[transition-state theory on rev-vdW-DF2//r2SCAN+rVV10] silicon (001)-2x1 passivated with hydrogen except at the sites involved, reaction Ga(CH3)2* + H* → GaCH3* + CH4(g) (elimination from an adsorbed fragment; the group's CH3 leaves with the other site's H, and its Ga atom bonds to that site) at neighbouring atoms of two dimers in one row (Si-Ga(CH3)2 and Si-H), simulation cell of area 2.36 nm² (remark: not checked against measurements): log₁₀(k/s⁻¹) for barrier crossing at 400 °C = -0.6, log₁₀(k/s⁻¹) for barrier crossing at 600 °C = 2.3, log₁₀(k/s⁻¹) for barrier crossing at 800 °C = 4.2, log₁₀(k/s⁻¹) for barrier crossing at 1000 °C = 5.5
[r2SCAN with a full core hole] amorphous oxide with a metal composition of In:Ga:Zn = 3:1:2, O atom (of a hydroxyl; neighbours In at 2.08 Å (which has 6 O), In at 2.13 Å (6 O), Zn at 2.15 Å (5 O); H at 1.005 Å; 1.01 Å from the defect) at interstitial H (charge +1; as a hydroxyl; nearest metals In at 2.5 Å, Ga at 2.5 Å, In at 2.6 Å, In at 2.7 Å and Zn at 2.8 Å) (remark: such values missed their lab check; a learned potential made the glass): O K-edge NEXAFS onset shift referenced to the same atom without the defect = 2.04 eV, O K-edge absorption centroid shift relative to the same atom without the defect = 1.17 eV
[harmonic transition-state theory on rev-vdW-DF2] WCl₆* + H* → WCl₅* + HCl* step on the (110) surface of W (remark: this method missed its lab check on barriers; only an estimate, as no saddle converged; further bonds break past the saddle): base-10 logarithm of the per-site forward rate constant in s⁻¹ at 200 °C and unit coverages = 7.3, base-10 logarithm of the per-site forward rate constant in s⁻¹ at 300 °C and unit coverages = 8.2, base-10 logarithm of the per-site forward rate constant in s⁻¹ at 400 °C and unit coverages = 8.9, log10 of the reverse rate constant in s⁻¹ at 300 °C, per site at unit coverages = -6.4
[PBEsol] pristine Ge(001)(2×1), band of the Si-C stretch of CH3 bonded to Si (mixed with the wag of SiH2 bonded to C and Ge; one mode per cell) at the reacting site after the step SiH3CH3(g) → SiH2CH3* + H* (at the two atoms of one dimer (bare Ge and bare Ge)), simulation cell of 2.6 nm² (remark: the product may have lower forms): harmonic frequency ω = 693 1/cm
[BEEF-vdW on rescaled rev-vdW-DF2 geometries] indiffusion of atomic oxygen at the nickel/silicon-terminated NiSi(010) surface, lattice parameters ordered b < a < c, most weakly bound atom from the O adlayer of 10.4 atoms nm⁻² (6 per cell), remaining adatoms untouched on the surface, moving from its lowest-energy surface site down to its lowest-energy site at 0–2.15 Å depth (remark: not checked against measurements; a whole plane shifted sideways, so it may depend on the slab's size): overall energy barrier without zero-point correction = 2.46 eV
[ωB97M-V/C-PCM//B3LYP-D4 with no outer waters and a literature proton hydration energy] one-electron reduction of aqueous [Cu(C₅H₈NO₂)(H₂O)₄]⁺ to neutral [Cu(C₅H₈NO₂)(H₂O)] with release of 3 H₂O, ligand, in any protonation state: L-prolinate (remark: the same calculation in ωB97M-V/SMD missed its lab check): E° vs SHE = 0.30 V
[HSE06] polar-face SiO₂/4H-SiC structure with one Si atom near the interface replaced by Al, Si-face (0001) 4H-SiC/SiO₂ interface 1, 0.6 Å into the 4H-SiC, 3C+1O coordination (remark: one site in one model; this method missed its lab check): isotropic hyperfine constant a_iso for C1̄3 on the atom carrying the most spin, charge state 0 = 28.2 MHz
[DD-r2SCAN] 4H-silicon carbide, complex formed by aluminum at the silicon position and aluminum at the silicon position (AlSi–AlSi), energetically preferred configuration in each charge state (remark: the spin is unsure; not checked against measurements): lowest eigenvalue of the elastic dipole tensor in charge state 0 (positive for lattice expansion) = 5.9 eV, intermediate principal elastic dipole component, charge 0 (sign convention: positive = expansive) = 8.9 eV, highest principal component of the elastic dipole tensor, P_max (charge state 0, positive for expansion of the host) = 16.8 eV
[r2SCAN on HSE06 geometries] ferroelectric orthorhombic hafnium dioxide, complex formed by the hydrogen interstitial and strontium at the hafnium position (Hᵢ–Sr_Hf), charge 0, spin 1/2, about C1 symmetry, nucleus: Sr with 7 O at 2.32 to 2.49 Å and 1 H at 2.41 Å, part of the defect, 2.32 Å from the atom with the most spin (remark: this charge is never the stable one; the electron may be partly the host's own; the isotropic part lacks core polarization): a_iso(⁸⁷Sr) = -25.6 MHz, axial part (A∥ − A_iso)/2 of the ⁸⁷Sr hyperfine interaction = -7.19 MHz
[optB88-vdW//rev-vdW-DF2] decomposition of surface-bound BHOC(CH₃)(CHC(CH₃)(O)) to adsorbed acetylacetonate and adsorbed BH on iridium (100), acac: acetylacetonate (remark: not checked against measurements): reaction energy at infinite separation of the adsorbed species = -0.26 eV
[r2SCAN+rVV10] a free-standing (010) film of 6 cation layers cut from polar orthorhombic (Pca21) Hf0.5Zr0.5O2, polar axis c, Hf and Zr in alternate planes, with 2 × (O added as a peroxide) on each face per 27 Å² cell (remark: not checked against measurements; rough): triplet–singlet energy difference (positive when the singlet is lower) = 2.9 eV
[HISS] Ga dangling bond (backed by two As and one O) with added NH2 near the interface of Al2O3 on cation-terminated In0.5Ga0.5As(001), 0.4 Å below interface 1 on the In₀.₅Ga₀.₅As side, top Al₂O₃/cation-terminated In₀.₅Ga₀.₅As(001) interface (remark: one site in one model; shallow levels aren't counted; a lower structure may be missing): charge state stable throughout the band gap of In₀.₅Ga₀.₅As = 0.00 e
[DD-r2SCAN] C in Fd-3m, interstitial N, net spin 0 μB at charge +1 and 1 μB at charge 0 (remark: such values missed their lab check): lattice relaxation energy in charge state +1, starting from the relaxed structure of charge state 0 = 0.11 eV, dimensionless Huang–Rhys coupling constant S for the defect relaxing in charge state +1 from its charge 0 geometry = 1.3, effective phonon energy at charge +1, +1/0 configuration coordinate = 85 meV, lattice relaxation energy in charge state 0, starting from the relaxed structure of charge state +1 = 0.13 eV, dimensionless Huang–Rhys coupling constant S for the defect relaxing in charge state 0 from its charge +1 geometry = 1.4, effective phonon energy at charge 0, +1/0 configuration coordinate = 93 meV
[r2SCAN+rVV10] an O vacancy near the interface of SiO2 on the polar faces of Al0.25Ga0.75N, 5.9 Å into the amorphous SiO2 from interface 1, the metal face, (0001), of Al0.25Ga0.75N against SiO2, total charge 0, reaction: among the atoms of Si-Si + a free H atom, a step that forms Si-H (remark: one path at one site in one model; the start was held apart, and is no minimum; not checked against measurements): E_initial (ref. neutral site + isolated H atom) = -0.13 eV
[PBEsol ΔSCF on HSE06 geometries] HfO₂/SiO₂/(001) Si heterostructure, O atom (bonded to 3 Hf at 2.04 to 2.10 Å; 2.5 Å from the defect's centre; 3.3 Å into the amorphous HfO2 from the SiO2/HfO2 interface nearest the channel's upper face) at an O vacancy (charge 0; 1.1 Å into the amorphous HfO2 from the SiO2/HfO2 interface nearest the channel's upper face) in a stack (remark: atoms' shifts narrowly missed their lab check; one small model of the interface; without the defect, a final state kept from drawing electrons into an empty level; a final state kept from drawing electrons into an empty level): EB(O 1s, with defect) − EB(O 1s, same atom without defect) = 0.05 eV, initial-state component of the O 1s CLS vs. the same atom in the defect-free cell = 0.16 eV, core-hole screening contribution to the O 1s shift with respect to the same atom in the absence of the defect = -0.11 eV
[r2SCAN] alpha-Al2O3 in R-3c, Mn on Al's site, net spin 3 μB at charge +1 and 4 μB at charge 0 (remark: a lower electronic state was found; such values missed their lab check): lattice relaxation energy in charge state +1, starting from the relaxed structure of charge state 0 = 1.30 eV, dimensionless Huang–Rhys coupling constant S for the defect relaxing in charge state +1 from its charge 0 geometry = 17, effective phonon energy at charge +1, +1/0 configuration coordinate = 66 meV, lattice relaxation energy in charge state 0, starting from the relaxed structure of charge state +1 = 1.44 eV, dimensionless Huang–Rhys coupling constant S for the defect relaxing in charge state 0 from its charge +1 geometry = 20, effective phonon energy at charge 0, +1/0 configuration coordinate = 66 meV